Task: estimate the MACE-MPA-0 (machine-learned potential) result for a Ga dopant on a Pb site (site 2 of 3) in ordered PbSe0.25Te0.75 (space group Pmmm, no. 47) (1 in 16).
Answer: substitution energy 0.6 eV

Task: estimate the LDA result for a N dopant on an O site (site 2 of 3) in Ag6Mo2O7F3Cl (space group P3m1, no. 156) (1 in 14) (remark: doubtful: it includes the strain energy of another functional's geometry).
Answer: substitution energy 3.3 eV

Q: What does rVV10 give for P substituting for Mo in MoO3-II (space group P21/m) (1 in 8)?
A: The substitution energy is 3.4 eV.

Task: estimate the r2SCAN result for a Zn dopant on an In site in Sr2MgIn2 intermetallic (space group P4/mbm, no. 127) (1 in 12) (remark: doubtful).
Answer: substitution energy 0.7 eV